Computed values

Calculations on niobium on the hafnium site in ordered Hf0.5Zr1.5N (Cmmm, no. 65) (1-in-4 replacement) with PET-OMat-S (machine-learned potential) yield a substitution energy of 0.57 eV.
Calculations on Al substituting for Mn in Mg3MnO4 (Cmmm) (1 in 8) with DFT (PBEsol) yield a substitution energy of -1.47 eV.
Calculations on lithium on the copper site (next to 10 Cu and 2 Rh) in RhCu8 intermetallic (I4/mmm, no. 139) (1-in-24 replacement) with HSE06 hybrid DFT yield a substitution energy of -0.28 eV.
Calculations on antimony on the tin site (3-fold site) in Sn2Ge4SeTe5 (P3m1, no. 156) (1-in-6 replacement) with PET-OMAD-S (machine-learned potential) yield a substitution energy of 0.63 eV.
Calculations on aluminum on the cobalt site in Ir2CoPt intermetallic (P4mm, no. 99) (1-in-8 replacement) with r2SCAN meta-GGA (remark: doubtful: it includes the strain energy of another functional's geometry) yield a substitution energy of -2.00 eV.
With r2SCAN+rVV10, we obtain for Ti substituting for V in CoVO4 (C2/m) (1 in 6) (remark: doubtful: it includes the strain energy of another functional's geometry) a substitution energy of -0.48 eV.
With r2SCAN meta-GGA, we obtain for tantalum on the iron site in rhombohedral bismuth iron oxide (R3c, no. 161) (1-in-6 replacement) a substitution energy of -3.10 eV.
Calculations on antimony on the hafnium site in c-trihafnium tetranitride (1-in-12 replacement) with r2SCAN+rVV10 (remark: doubtful: it includes the strain energy of another functional's geometry) yield a substitution energy of 7.76 eV.
With HSE06 hybrid DFT, we obtain for lead on the antimony site in hafnium gallium antimonide (Hf5GaSb3) (P63/mcm, no. 193) (1-in-12 replacement) a substitution energy of 0.91 eV.
Calculations on phosphorus on the carbon site in V3SiC (Cmcm, no. 63) (1-in-6 replacement) with rev-vdW-DF2 (remark: doubtful: it includes the strain energy of another functional's geometry) yield a substitution energy of 1.68 eV.
With PET-OMat-S (machine-learned potential), we obtain for Mn substituting for Pd in A15 V3Pd (Pm-3n) (1 in 8) a substitution energy of -0.45 eV.
With DFT (PBEsol), we obtain for gold on the ruthenium site in Ti3MoRu2 intermetallic (P4/mmm, no. 123) (1-in-8 replacement) a substitution energy of 0.68 eV.
With rev-vdW-DF2, we obtain for Sb substituting for Cd in Cd2HgZnSe4 (Amm2) (1 in 8) (remark: doubtful: it includes the strain energy of another functional's geometry) a substitution energy of 2.02 eV.
With DFT (PBEsol), we obtain for silver on the nickel site in barium nickel tin germanide (BaNiSnGe2) (I4mm, no. 107) (1-in-5 replacement) a substitution energy of 0.25 eV.
With r2SCAN+SOC, we obtain for Se substituting for C (next to 3 Hf and 3 Ti) in TiHf2C2N (P3m1) (1 in 8) (remark: doubtful: it includes the strain energy of another functional's geometry) a substitution energy of 1.80 eV.
With DFT (PBEsol), we obtain for sodium on the ruthenium site in rutile ruthenia (1-in-8 replacement) a substitution energy of -0.20 eV.
With HSE06 hybrid DFT, we obtain for chlorine on the boron site (9-fold site) in tantalum boride (Ta3B4) (Immm, no. 71) (1-in-20 replacement) (remark: doubtful: it includes the strain energy of another functional's geometry) a substitution energy of 6.71 eV.
Calculations on lead on the indium site (10-fold site) in RhIn5 intermetallic (I4/mcm, no. 140) (1-in-20 replacement) with PET-OMat-S (machine-learned potential) yield a substitution energy of 0.64 eV.
With DFT (PBEsol), we obtain for Ge substituting for Al in InGaAlSb3 (Amm2) (1 in 4) a substitution energy of 0.20 eV.
Calculations on chlorine on the tellurium site (next to 5 Pb and 1 Sn) in lead tin telluride (Pb6SnTe7) (R-3, no. 148) (1-in-14 replacement) with r2SCAN meta-GGA (remark: doubtful) yield a substitution energy of -0.54 eV.
Calculations on cobalt on the iron site in Fe3Ga intermetallic (Pm-3n, no. 223) (1-in-24 replacement) with r2SCAN meta-GGA yield a substitution energy of -0.18 eV.
With DFT (PBEsol), we obtain for antimony on the bismuth site in Gd6FeBi2 intermetallic (P-62m, no. 189) (1-in-6 replacement) (remark: doubtful) a substitution energy of -0.52 eV.
Calculations on niobium on the titanium site in cesium titanium phosphide (Cs2TiP2) (Ibam, no. 72) (1-in-6 replacement) with PET-OMat-S (machine-learned potential) yield a substitution energy of 0.77 eV.
With r2SCAN-L, we obtain for molybdenum on the tantalum site in titanium tantalum carbide (Ti3Ta2C4) (C2/m, no. 12) (1-in-6 replacement) (remark: doubtful: it includes the strain energy of another functional's geometry) a substitution energy of 0.77 eV.
Calculations on lead on the aluminum site in MoPd6Al intermetallic (P4/mmm, no. 123) (1-in-4 replacement) with PET-OMat-S (machine-learned potential) yield a substitution energy of 1.78 eV.
With HSE06 hybrid DFT, we obtain for phosphorus on the selenium site in CdAl2S3Se (P1, no. 1) (1-in-5 replacement) (remark: doubtful: it includes the strain energy of another functional's geometry) a substitution energy of 2.15 eV.
With r2SCAN meta-GGA, we obtain for Cd substituting for Ag in AgGa2Se4 (P-42m) (1 in 4) a substitution energy of -1.42 eV.
With DFT (PBEsol), we obtain for lanthanum on the europium site in melilite-type Eu2MgSi2O7 (1-in-8 replacement) a substitution energy of 0.80 eV.
Calculations on As substituting for Si (site 2 of 2) in Ti10Ge3Si3 (Amm2) (1 in 6) with r2SCAN+SOC (remark: doubtful: it includes the strain energy of another functional's geometry) yield a substitution energy of -0.59 eV.
Calculations on antimony on the molybdenum site in MoAl5 intermetallic (P6322, no. 182) (1-in-8 replacement) with r2SCAN+SOC (remark: doubtful: it includes the strain energy of another functional's geometry) yield a substitution energy of 4.59 eV.
Calculations on cadmium on the indium site (site 1 of 3) in indium gallium antimonide (In5GaSb6) (Pmm2, no. 25) (1-in-20 replacement) with PET-OMAD-S (machine-learned potential) yield a substitution energy of 0.40 eV.
Calculations on Si substituting for In (site 3 of 3) in In3Ga5P2As6 (P1) (1 in 6) with PET-OMAD-S (machine-learned potential) yield a substitution energy of 0.18 eV.